DFT results

a shorted capacitor of tetragonal (P4mm) PbZr0.5Ti0.5O3 (001) between Pt(001) electrodes, 17 cation planes thick, ending in PbO, ordered alloy, fcc Pt strained to fit the film, abrupt single-domain model by RPBE on r2SCAN+rVV10 geometries (remark: the same calculation in HSE06 missed its lab check) => n-type Schottky barrier with polarisation pointing away from the interface 1.71 eV, electron barrier Φe at the interface with positive bound polarization charge 1.25 eV, EF − EV at the interface that the polarisation points away from 0.78 eV, p-type Schottky barrier with polarisation pointing towards the interface 1.24 eV
a shorted capacitor of wurtzite Al0.67Sc0.33N (0001) between Pt(111) electrodes, 8 cation planes thick, ordered alloy with zigzag chains of the rarer cation, fcc Pt strained to fit the film, abrupt single-domain model, with Mg in place of all the outermost cations at its top interface, polarized away from the top interface by LDA on r2SCAN+rVV10 geometries (remark: the same calculation in HSE06 missed its lab check) => n-type Schottky barrier with polarisation pointing away from the interface 1.74 eV, electron barrier Φe at the interface with positive bound polarization charge 1.73 eV, EF − EV at the interface that the polarisation points away from 0.99 eV, p-type Schottky barrier with polarisation pointing towards the interface 1.00 eV
short-circuited metal-insulator-metal stack (metal: Pd(111), insulator: wurtzite AlN(0001)), 8 cation planes thick, fcc Pd strained to fit the film, abrupt single-domain model by RPBE on r2SCAN+rVV10 geometries (remark: the same calculation in HSE06 missed its lab check) => n-type Schottky barrier with polarisation pointing away from the interface 3.16 eV, electron barrier Φe at the interface with positive bound polarization charge 2.80 eV, EF − EV at the interface that the polarisation points away from 1.17 eV, p-type Schottky barrier with polarisation pointing towards the interface 1.53 eV
short-circuited IrAl(110)/wurtzite AlN(0001)/IrAl(110) capacitor, 8 cation planes thick, CsCl-type IrAl strained to fit the film, abrupt single-domain model by HSE06 band edges on the r2SCAN+rVV10 line-up (remark: this method missed its lab check; the electrode is strained by up to 5.8%; sensitive to the k-mesh) => n-type Schottky barrier with polarisation pointing away from the interface 3.16 eV, electron barrier Φe at the interface with positive bound polarization charge 3.20 eV, EF − EV at the interface that the polarisation points away from 2.51 eV, p-type Schottky barrier with polarisation pointing towards the interface 2.47 eV
slab of Pca2_1 ZrO2(111) in contact on both sides with the (111) surface of short-circuited iridium electrodes, 6 cation planes thick, fcc Ir strained to fit the film, abrupt single-domain model, polarization counted from cubic fluorite by r2SCAN+rVV10 (remark: the same calculation in HSE06 missed its lab check) => n-type Schottky barrier with polarisation pointing away from the interface 1.89 eV, electron barrier Φe at the interface with positive bound polarization charge 2.09 eV, EF − EV at the interface that the polarisation points away from 2.49 eV, p-type Schottky barrier with polarisation pointing towards the interface 2.29 eV
short-circuited TiN(111)/Al0.67Sc0.33N(0001)/TiN(111) capacitor with a wurtzite film and Ti-terminated electrodes, 8 cation planes thick, ordered alloy with zigzag chains of the rarer cation, at +2% biaxial strain, rock-salt TiN strained to fit the film, abrupt single-domain model by r2SCAN+rVV10 (remark: the same calculation in HSE06 missed its lab check) => n-type Schottky barrier with polarisation pointing away from the interface 0.45 eV, electron barrier Φe at the interface with positive bound polarization charge 1.50 eV, EF − EV at the interface that the polarisation points away from 2.59 eV, p-type Schottky barrier with polarisation pointing towards the interface 1.54 eV
short-circuited TiN(110)/wurtzite AlN(0001)/TiN(110) capacitor, 8 cation planes thick, rock-salt TiN strained to fit the film, abrupt single-domain model by r2SCAN+rVV10 (remark: the same calculation in HSE06 missed its lab check; the electrode is strained by up to 6.0%) => n-type Schottky barrier with polarisation pointing away from the interface 3.54 eV, electron barrier Φe at the interface with positive bound polarization charge 2.08 eV, EF − EV at the interface that the polarisation points away from 1.34 eV, p-type Schottky barrier with polarisation pointing towards the interface 2.80 eV
shorted metal-ferroelectric-metal structure of Pca2_1 Hf0.5Zr0.5O2(001) with Mo(110) as top and bottom electrodes, 8 cation planes thick, ordered alloy, bcc Mo strained to fit the film, abrupt single-domain model, polarization counted from cubic fluorite, with 1/2 O removed and 1/2 N added for each outermost cation at its top interface, polarized away from the top interface by TASK on r2SCAN+rVV10 geometries (remark: the same calculation in HSE06 missed its lab check) => n-type Schottky barrier with polarisation pointing away from the interface 1.82 eV, electron barrier Φe at the interface with positive bound polarization charge 1.75 eV, EF − EV at the interface that the polarisation points away from 3.52 eV, p-type Schottky barrier with polarisation pointing towards the interface 3.59 eV
(001)-oriented ferroelectric PbTiO3 film (P4mm) sandwiched between short-circuited nickel-terminated NiAl(001) electrodes, 17 cation planes thick, ending in TiO2, CsCl-type NiAl strained to fit the film, abrupt single-domain model by r2SCAN+rVV10 (remark: the same calculation in HSE06 missed its lab check; carriers spilled into the film in r2SCAN+rVV10, so barriers and fields reflect a pinned band edge, not the interface) => n-type Schottky barrier with polarisation pointing away from the interface 0.69 eV, electron barrier Φe at the interface with positive bound polarization charge -0.44 eV, EF − EV at the interface that the polarisation points away from 1.29 eV, p-type Schottky barrier with polarisation pointing towards the interface 2.42 eV
a shorted capacitor of wurtzite AlN (0001) between Re(0001) electrodes, 8 cation planes thick, hcp Re strained to fit the film, abrupt single-domain model by r2SCAN+rVV10 (remark: the same calculation in HSE06 missed its lab check) => n-type Schottky barrier with polarisation pointing away from the interface 2.59 eV, electron barrier Φe at the interface with positive bound polarization charge 2.84 eV, EF − EV at the interface that the polarisation points away from 2.35 eV, p-type Schottky barrier with polarisation pointing towards the interface 2.10 eV
shorted capacitor of monoclinic (P21/c) Hf0.5Zr0.5O2 (001) between Ti-ended TiN(111) electrodes, 8 cation planes thick, ordered alloy, clamped to the polar phase's lattice, twofold axis a along the polar phase's long axis, rock-salt TiN strained to fit the film, abrupt single-domain model by LDA on r2SCAN+rVV10 geometries (remark: the same calculation in HSE06 missed its lab check) => mean electron SBH of the two contacts 0.35 eV, hole barrier height averaged over both interfaces 3.40 eV
wurtzite AlN(0001) sandwiched between short-circuited Mo-terminated MoN(0001) electrodes, 8 cation planes thick, NiAs-type MoN strained to fit the film, abrupt single-domain model by spin-polarized r2SCAN+rVV10 on geometries relaxed without spin (remark: the same calculation in HSE06 missed its lab check) => n-type Schottky barrier with polarisation pointing away from the interface 2.46 eV, electron barrier Φe at the interface with positive bound polarization charge 3.11 eV, EF − EV at the interface that the polarisation points away from 2.48 eV, p-type Schottky barrier with polarisation pointing towards the interface 1.83 eV
MFM capacitor at 0 V (ferroelectric: tetragonal P4mm BaTiO3 (001), both electrodes: Rh (001)), 16 cation planes thick, ending in TiO2 below and BaO above, fcc Rh strained to fit the film, abrupt single-domain model, polarized toward the top interface, reached by spontaneous reversal from the opposite polarity by LDA on r2SCAN+rVV10 geometries (remark: the same calculation in HSE06 missed its lab check) => n-type Schottky barrier with polarisation pointing away from the interface 0.32 eV, electron barrier Φe at the interface with positive bound polarization charge 0.55 eV, EF − EV at the interface that the polarisation points away from 1.46 eV, p-type Schottky barrier with polarisation pointing towards the interface 1.23 eV
(001)-oriented ferroelectric BaTiO3 film (P4mm) sandwiched between short-circuited rhodium-terminated RhAl(001) electrodes, 17 cation planes thick, ending in BaO, CsCl-type RhAl strained to fit the film, abrupt single-domain model by spin-polarized r2SCAN+rVV10 on geometries relaxed without spin (remark: the same calculation in HSE06 missed its lab check; the electrode is strained by up to 5.7%) => n-type Schottky barrier with polarisation pointing away from the interface 0.43 eV, electron barrier Φe at the interface with positive bound polarization charge 0.46 eV, EF − EV at the interface that the polarisation points away from 1.80 eV, p-type Schottky barrier with polarisation pointing towards the interface 1.77 eV
short-circuited TiC(111)/GaN(0001)/TiC(111) capacitor with a wurtzite film and Ti-terminated electrodes, 8 cation planes thick, rock-salt TiC strained to fit the film, abrupt single-domain model by r2SCAN+rVV10 (remark: the same calculation in HSE06 missed its lab check; a band edge is near the Fermi level in r2SCAN+rVV10, so carriers may spill into the film; in GaN, electron barriers came out too high and hole barriers too low) => n-type Schottky barrier with polarisation pointing away from the interface 0.00 eV, electron barrier Φe at the interface with positive bound polarization charge 0.94 eV, EF − EV at the interface that the polarisation points away from 2.31 eV, p-type Schottky barrier with polarisation pointing towards the interface 1.37 eV
shorted metal-ferroelectric-metal structure of Pca2_1 ZrO2(001) with Ta(110) as top and bottom electrodes, 8 cation planes thick, bcc Ta strained to fit the film, abrupt single-domain model, polarization counted from cubic fluorite by PBEsol on r2SCAN+rVV10 geometries (remark: the same calculation in HSE06 missed its lab check) => n-type Schottky barrier with polarisation pointing away from the interface 0.88 eV, electron barrier Φe at the interface with positive bound polarization charge 1.04 eV, EF − EV at the interface that the polarisation points away from 2.99 eV, p-type Schottky barrier with polarisation pointing towards the interface 2.83 eV
short-circuited W(110)/ZrO2(100)/W(110) capacitor with a tetragonal (P42/nmc) film, 8 cation planes thick, clamped to the polar phase's lattice, pseudocubic indices, fourfold axis in the plane along the polar phase's long axis, bcc W strained to fit the film, abrupt single-domain model by LDA on r2SCAN+rVV10 geometries (remark: the same calculation in HSE06 missed its lab check) => mean electron SBH of the two contacts 0.65 eV, hole barrier height averaged over both interfaces 3.37 eV
shorted metal-ferroelectric-metal structure of Pca2_1 Hf0.5Zr0.5O2(111) with Ru(0001) as top and bottom electrodes, 6 cation planes thick, ordered alloy, hcp Ru strained to fit the film, abrupt single-domain model, polarization counted from cubic fluorite, with 1/4 O removed for each outermost cation at its top interface, polarized toward the top interface by LDA on r2SCAN+rVV10 geometries (remark: the same calculation in HSE06 missed its lab check) => n-type Schottky barrier with polarisation pointing away from the interface 1.48 eV, electron barrier Φe at the interface with positive bound polarization charge 1.54 eV, EF − EV at the interface that the polarisation points away from 2.48 eV, p-type Schottky barrier with polarisation pointing towards the interface 2.42 eV
(001)-oriented ferroelectric PbTiO3 film (P4mm) sandwiched between short-circuited iridium-terminated IrAl(001) electrodes, 17 cation planes thick, ending in PbO, CsCl-type IrAl strained to fit the film, abrupt single-domain model by r2SCAN+rVV10 (remark: the same calculation in HSE06 missed its lab check; the electrode is strained by up to 8.3%; sensitive to the k-mesh) => n-type Schottky barrier with polarisation pointing away from the interface 0.81 eV, electron barrier Φe at the interface with positive bound polarization charge 0.81 eV, EF − EV at the interface that the polarisation points away from 1.22 eV, p-type Schottky barrier with polarisation pointing towards the interface 1.22 eV
short-circuited metal-ferroelectric-metal capacitor of P4mm BaTiO3(001) with RuO2-terminated SrRuO3(001) as the metal, 25 cation planes thick, ending in BaO, cubic perovskite SrRuO3 strained to fit the film, abrupt single-domain model by PBEsol with a finer k-mesh on r2SCAN+rVV10 geometries (remark: the same calculation in HSE06 missed its lab check; sensitive to spin; a band edge is near the Fermi level in r2SCAN+rVV10, so carriers may spill into the film) => n-type Schottky barrier with polarisation pointing away from the interface 0.84 eV, electron barrier Φe at the interface with positive bound polarization charge 0.03 eV, EF − EV at the interface that the polarisation points away from 0.97 eV, p-type Schottky barrier with polarisation pointing towards the interface 1.78 eV
short-circuited metal-insulator-metal stack (metal: Rh(111), insulator: wurtzite AlN(0001)), 8 cation planes thick, fcc Rh strained to fit the film, abrupt single-domain model by TASK on r2SCAN+rVV10 geometries (remark: the same calculation in HSE06 missed its lab check) => n-type Schottky barrier with polarisation pointing away from the interface 4.28 eV, electron barrier Φe at the interface with positive bound polarization charge 4.18 eV, EF − EV at the interface that the polarisation points away from 1.73 eV, p-type Schottky barrier with polarisation pointing towards the interface 1.83 eV
shorted metal-ferroelectric-metal structure of Pca2_1 HfO2(001) with Hf(0001) as top and bottom electrodes, 8 cation planes thick, hcp Hf strained to fit the film, abrupt single-domain model, polarization counted from cubic fluorite by PBEsol on r2SCAN+rVV10 geometries (remark: the same calculation in HSE06 missed its lab check; the electrode is strained by up to 5.6%) => n-type Schottky barrier with polarisation pointing away from the interface 1.05 eV, electron barrier Φe at the interface with positive bound polarization charge 1.46 eV, EF − EV at the interface that the polarisation points away from 3.36 eV, p-type Schottky barrier with polarisation pointing towards the interface 2.95 eV
a shorted capacitor of tetragonal (P4mm) BaTiO3 (001) between Ir-ended IrAl(001) electrodes, 17 cation planes thick, ending in TiO2, CsCl-type IrAl strained to fit the film, abrupt single-domain model by PBEsol on r2SCAN+rVV10 geometries (remark: the same calculation in HSE06 missed its lab check; the electrode is strained by up to 6.2%; carriers spilled into the film in r2SCAN+rVV10, so barriers and fields reflect a pinned band edge, not the interface) => n-type Schottky barrier with polarisation pointing away from the interface 0.18 eV, electron barrier Φe at the interface with positive bound polarization charge -0.27 eV, EF − EV at the interface that the polarisation points away from 1.64 eV, p-type Schottky barrier with polarisation pointing towards the interface 2.08 eV
TiC(001)/P4mm-BaTiO3(001)/TiC(001) capacitor under short-circuit boundary conditions, 17 cation planes thick, ending in BaO, rock-salt TiC strained to fit the film, abrupt single-domain model by RPBE on r2SCAN+rVV10 geometries (remark: the same calculation in HSE06 missed its lab check; the electrode is strained by up to 8.2%; carriers spilled into the film in r2SCAN+rVV10, so barriers and fields reflect a pinned band edge, not the interface) => n-type Schottky barrier with polarisation pointing away from the interface -0.19 eV, electron barrier Φe at the interface with positive bound polarization charge 0.03 eV, EF − EV at the interface that the polarisation points away from 2.11 eV, p-type Schottky barrier with polarisation pointing towards the interface 1.89 eV